Calculated properties

## otherwise H-terminated Ge(110), reaction SiCl4(g) → SiCl3* + Cl* (dissociative adsorption) at two bonded surface atoms (bare Ge and bare Ge), A = 1.36 nm² per surface cell
HSE06-D3(BJ)//r²SCAN+rVV10 results
remark: not checked against measurements
pre-reaction adsorption energy, negative when bound: -0.53 eV
overall reaction energy, from the separated reactants to the product: -1.76 eV

## amorphous SiO2 surface bearing 4.1 OH groups per nm², reaction O-H* + SiH3(NSi2H6) → O-SiH2(NSi2H6)* + H2 (first ligand exchange), A = 1.45 nm² per surface cell
rev-vdW-DF2//r²SCAN+rVV10 results
remark: not checked against measurements; one patch of a glass that a learned potential made
pre-reaction adsorption energy, negative when bound: -0.66 eV
reaction energy after desorption of the gaseous product, relative to the separated reactants: -1.29 eV
energy of the separated products relative to the separated reactants, at the best site found: -1.51 eV
reaction energy excluding product desorption (separated reactants to adsorbed products): -1.35 eV
product desorption energy: 0.06 eV

## Si0.5Ge0.5(100)-(2×1) surface, each dimer atom capped by one H, etch step (*Ge)2(*GeH)SiH + H2O(g) → (*Ge)2SiH(OH) + *GeH2 (H2O breaking the Si-Ge dimer bond), initial first coordination shell of one Si: H at 1.49 Å and Ge at 2.38, 2.39, 2.44 Å, in-plane cell area 1.22 nm²
r²SCAN+rVV10 results
remark: not checked against measurements; one random arrangement of the alloy
binding energy of the reactant on the surface before reaction (negative if bound): -0.19 eV
reaction energy ΔEr from the isolated reactants to the product: -0.70 eV
ΔE_rxn (separated reactants → product, most favourable site found): -0.77 eV

## H-terminated Si(001)-(2×1), reaction PH3(g) + H* → PH2* + H2(g) (exchange with a surface group; the two bonds swap partners) at a surface Si atom, A = 2.36 nm² per surface cell
r²SCAN+rVV10 results
remark: not checked against measurements
pre-reaction adsorption energy, negative when bound: -0.20 eV
reaction energy after desorption of the gaseous product, relative to the separated reactants: -0.27 eV
reaction energy excluding product desorption (separated reactants to adsorbed products): -0.30 eV
product desorption energy: 0.03 eV

## H-precovered 4H-SiC(000-1) surface with bilayer steps, bare only where the reaction needs open sites, reaction PH3(g) → PH2* + H* (dissociative adsorption; PH2 goes to the Si atom and H to the C atom) at an atom of a step's edge and a top atom bonded to it (bare Si and bare C), A = 2.62 nm² per surface cell
HSE06-D3(BJ)//r²SCAN+rVV10 results
remark: not checked against measurements
pre-reaction adsorption energy, negative when bound: -1.00 eV
overall reaction energy, from the separated reactants to the product: -3.12 eV

## β-Si3N4(10-10) with 4.5 NH2 and 4.5 NH per nm², reaction NH2* + HCOOH → O2CH* + NH3 (surface group's replacement), 1.32 nm² cell
ωB97M-V//r²SCAN+rVV10 results
remark: not checked against measurements
pre-reaction adsorption energy, negative when bound: -0.81 eV
reaction energy after desorption of the gaseous product, relative to the separated reactants: -0.59 eV
reaction energy excluding product desorption (separated reactants to adsorbed products): -0.95 eV
product desorption energy: 0.36 eV

## NH2/H-terminated GaN(10-10), with one NH2 per surface Ga and one H per surface N, reaction NH2* + aniline → NHPh* + NH3 (surface group's replacement), A = 0.99 nm² per surface cell
ωB97M-V//r²SCAN+rVV10 results
remark: not checked against measurements
pre-reaction adsorption energy, negative when bound: -0.73 eV
reaction energy after desorption of the gaseous product, relative to the separated reactants: -0.22 eV
energy of the separated products relative to the separated reactants, at the best site found: -0.36 eV
reaction energy excluding product desorption (separated reactants to adsorbed products): -0.71 eV
product desorption energy: 0.49 eV